| Formula | Space group | System | Theory | Result | expt. |
|---|---|---|---|---|---|
| Ir2Ca3Ge4 | C2/m, No. 12 | (010)-oriented surface, 8.6 Å thick film | SevenNet-l3i5 (machine-learned potential) | surface energy 0.8 J/m2 | - |
| Au4Pd2Sr | I4/mmm, No. 139 | (100)-oriented surface, 10.4 Å thick film | hybrid DFT (HSE06) | density of states within about 0.2 eV of the Fermi level 0.228 states/eV per atom | - |
| Sc2Mn2PbSi | Imma | - | MACE-MPA-0 (machine-learned potential) | volume 19 Å³/atom | - |
| Ga3Ni4Mg | R-3m, No. 166 | - | SevenNet-l3i5 (machine-learned potential) | shear modulus (Hill average) 18.16 GPa; Young's modulus (Hill average) 52.18 GPa; elastic constant C11 191.1 GPa; elastic constant C12 121.6 GPa; elastic constant C13 101.1 GPa; elastic constant C33 204.7 GPa | - |
| Zn2Ti3N | P4132, No. 213 | (001)-oriented surface, 5.1 Å thick film | DFT (LDA) | work function 3.8 eV | - |
| Pt2VTa | C2/m, No. 12 | - | SevenNet-0 (machine-learned potential) | energy of formation -0.7 eV/atom | - |
| scheelite-type VYO4 | - | - | DFT (PBEsol) | elastic constant C44 58.42 GPa; Poisson's ratio (Hill average) 0.326; longitudinal speed of sound in a polycrystal 6.957 km/s; transverse speed of sound in a polycrystal 3.537 km/s; elastic Debye temperature 520.9 K | VYO4 (I41/amd): Poisson's ratio 0.33 (single crystal, Nd-doped) |
| SnGa3Cu4Sr2 | P-4m2, No. 115 | Pd replacing Cu (site 3 of 3), 12.5% Pd-doped | DFT (r2SCAN) | density of states within about 0.4 eV of the Fermi level 0.433 states/eV per atom | - |